Calculated properties

Within r2SCAN+U, tetragonal Y₂Cr₂O₇ in I4₁/a is found to have an electron effective mass m* of 3.40 m0.
tetragonal Sc₅MgAl₄ in P4/mmm was studied in r2SCAN (remark: metallic, and in good metals electrons carry most of the heat), where its ratio of bulk modulus to shear modulus equals 1.69, its speed of sound (longitudinal) equals 6.67 km s⁻¹, its shear sound velocity equals 3.84 km s⁻¹, its mean sound speed equals 4.26 km s⁻¹, its θ_Debye equals 468 K and its κL,min equals 1.1 W/m-K.
VNiRuGa in I-4m2 was studied in r2SCAN, where its electronic DOS at the Fermi energy equals 0.36 per eV per atom.
monoclinic NiRh₅In₆ in P2/m was studied in r2SCAN, where its ⟨V_Bader⟩(Ni) equals 13.9 Å3, its ⟨V_Bader⟩(Rh) equals 18.0 Å3 and its ⟨V_Bader⟩(In) equals 15.2 Å3.
Within r2SCAN+rVV10, monoclinic Sr₂LaPaAs₄ in P2/m is found to have a V/N of 28.8 Å³ per atom.
Within r2SCAN, orthorhombic Ru₂HfSi in Cmcm is found to have a product of resistivity and electron mean free path along the least favourable axis of 19.2 ×10⁻¹⁶ Ω m².
orthorhombic Ba₄GdSbO₈ in Cmmm was studied in r2SCAN, where its Ba 5p orbital occupancy per atom equals 5.9, its occupied Ba 5p band center relative to the valence band maximum equals -11.37 eV, its Gd 5d orbital occupancy per atom equals 1.4, its occupied Gd 5d band center relative to the valence band maximum equals -2.84 eV, its Gd 4f orbital occupancy per atom equals 7.1 and its occupied Gd 4f band center relative to the valence band maximum equals -2.16 eV.
La2AgSi2 in P4/mbm was studied in r2SCAN, where its Vzz(La) equals 12.4 ×10²¹ V/m², its EFG asymmetry (La) equals 0.16, its magnitude of the La quadrupole coupling constant equals 61.6 MHz, its highest ν_NQR(La) equals 13.2 MHz, its Vzz(Ag) equals 4.63 ×10²¹ V/m² and its EFG asymmetry (Ag) equals 0.00.